At the DFT (r2SCAN) level, hydrogen interstitial (H_i) in low-density amorphous InGaZnO₄, density 5.24 g/cc (mean over O sites bonded to 2 Ga + 2 Zn) (remark: a learned potential made the glass; not checked against measurements) shows an energy offset from the mean O site, q = +1 of 0.15 eV.

At the DFT (r2SCAN) level, oxygen vacancy (V_O) in amorphous indium gallium zinc oxide with In:Ga:Zn = 3:1:2 (mean over O sites bonded to 2 In + 1 Ga + 1 Zn) (remark: a learned potential made the glass; not checked against measurements) shows an energy offset from the mean O site, q = +2 of -0.06 eV.

According to DFT (r2SCAN), oxygen vacancy (V_O) in amorphous indium gallium zinc oxide with In:Ga:Zn = 1:3:2 (mean over O sites bonded to 2 Ga + 1 Zn) (remark: a learned potential made the glass; not checked against measurements) has an energy offset from the mean O site, q = +2 of 0.18 eV.

At the DFT (r2SCAN) level, oxygen vacancy (V_O) in amorphous indium gallium zinc oxide with In:Ga:Zn = 4:1:1 (mean over O sites bonded to 1 In + 2 Ga) (remark: a learned potential made the glass; not checked against measurements) shows an energy offset from the mean O site, q = +2 of 0.16 eV.

According to DFT (r2SCAN), an O vacancy in amorphous In-Ga-Zn oxide (In:Ga:Zn = 2:3:1) (mean over O sites bonded to 2 In + 1 Ga) (remark: a learned potential made the glass; not checked against measurements) has an energy offset from the mean O site, q = +2 of -0.01 eV.

According to DFT (r2SCAN), oxygen vacancy (V_O) in amorphous indium gallium zinc oxide with In:Ga:Zn = 2:1:2 (mean over O sites bonded to 2 Ga + 2 Zn) (remark: a learned potential made the glass; not checked against measurements) has an energy offset from the mean O site, q = +2 of 0.01 eV.

At the DFT (r2SCAN) level, oxygen vacancy (V_O) in amorphous indium gallium zinc oxide with In:Ga:Zn = 1:1:4 (mean over O sites bonded to 1 In + 1 Ga + 2 Zn) (remark: a learned potential made the glass; not checked against measurements) shows an energy offset from the mean O site, q = +2 of 0.08 eV.

At the DFT (r2SCAN) level, an O vacancy in amorphous In-Ga-Zn oxide (In:Ga:Zn = 2:1:3) (mean over O sites bonded to 1 In + 2 Ga + 1 Zn) (remark: a learned potential made the glass; not checked against measurements) shows an energy offset from the mean O site, q = +2 of -0.02 eV.

At the DFT (r2SCAN) level, H_i defect in amorphous In-Ga-Zn oxide, cation ratio In:Ga:Zn = 3:1:1 (mean over O sites bonded to 1 In + 1 Ga + 1 Zn) (remark: a learned potential made the glass; not checked against measurements) shows an energy offset from the mean O site, q = +1 of -0.19 eV.

At the DFT (r2SCAN) level, interstitial H in amorphous In-Ga-Zn oxide (In:Ga:Zn = 4:2:3) (mean over O sites bonded to 2 In + 1 Zn) (remark: a learned potential made the glass; not checked against measurements) shows an energy offset from the mean O site, q = +1 of -0.36 eV.

At the DFT (r2SCAN) level, oxygen vacancy (V_O) in amorphous indium gallium zinc oxide with In:Ga:Zn = 3:2:1 (mean over O sites bonded to 1 In + 2 Ga) (remark: a learned potential made the glass; not checked against measurements) shows an energy offset from the mean O site, q = +2 of 0.08 eV.

At the DFT (r2SCAN) level, oxygen vacancy in amorphous Ga–Zn–O (Ga:Zn = 2:1) (mean over O sites bonded to 1 Ga + 2 Zn) (remark: a learned potential made the glass; not checked against measurements) shows an energy offset from the mean O site, q = +2 of -0.21 eV.

At the DFT (r2SCAN) level, interstitial H in amorphous In-Zn oxide (In:Zn = 2:1) (mean over O sites bonded to 2 In + 1 Zn) (remark: a learned potential made the glass; not checked against measurements) shows an energy offset from the mean O site, q = +1 of -0.37 eV.

At the DFT (r2SCAN) level, an O vacancy in amorphous In-Ga-Zn oxide (In:Ga:Zn = 5:1:6) (mean over O sites bonded to 4 Zn) (remark: a learned potential made the glass; not checked against measurements) shows an energy offset from the mean O site, q = +2 of -0.06 eV.

At the DFT (r2SCAN) level, oxygen vacancy (V_O) in amorphous indium gallium zinc oxide with In:Ga:Zn = 1:2:1 (mean over O sites bonded to 3 In + 1 Zn) (remark: a learned potential made the glass; not checked against measurements) shows an energy offset from the mean O site, q = +2 of -0.10 eV.

At the DFT (r2SCAN) level, an O vacancy in amorphous In-Ga-Zn oxide (In:Ga:Zn = 1:3:6) (mean over O sites bonded to 1 In + 2 Zn) (remark: a learned potential made the glass; not checked against measurements) shows an energy offset from the mean O site, q = +2 of -0.32 eV.

At the DFT (r2SCAN) level, hydrogen interstitial (H_i) in amorphous In-Ga oxide with In:Ga = 1:1 (mean over O sites bonded to 1 In + 2 Ga) (remark: a learned potential made the glass; not checked against measurements) shows an energy offset from the mean O site, q = +1 of 0.02 eV.

According to DFT (r2SCAN), oxygen vacancy in amorphous In–Ga–O (In:Ga = 3:1) (mean over O sites bonded to 1 In + 2 Ga) (remark: a learned potential made the glass; not checked against measurements) has an energy offset from the mean O site, q = +2 of 0.03 eV.

According to DFT (r2SCAN), oxygen vacancy (V_O) in amorphous indium gallium zinc oxide with In:Ga:Zn = 2:1:1 (mean over O sites bonded to 2 In + 2 Ga) (remark: a learned potential made the glass; not checked against measurements) has an energy offset from the mean O site, q = +2 of 0.04 eV.

According to DFT (r2SCAN), interstitial H in amorphous Ga-Zn oxide (Ga:Zn = 1:2) (mean over O sites bonded to 1 Ga + 2 Zn) (remark: a learned potential made the glass; not checked against measurements) has an energy offset from the mean O site, q = +1 of -0.21 eV.

According to DFT (r2SCAN), oxygen vacancy (V_O) in amorphous indium gallium zinc oxide with In:Ga:Zn = 1:4:1 (mean over O sites bonded to 1 In + 2 Ga + 1 Zn) (remark: a learned potential made the glass; not checked against measurements) has an energy offset from the mean O site, q = +2 of 0.20 eV.